Simulation summary

* DyBi2O4Cl (P4/mmm, #123): GW (G0W0 from r2SCAN) (remark: 4f levels left out) calculated least direct gap 3.10 eV, quasiparticle weight at valence top 0.78, quasiparticle weight at conduction bottom 0.83, calculated band gap with spin-orbit coupling 2.72 eV, calculated least direct gap with spin-orbit coupling 2.95 eV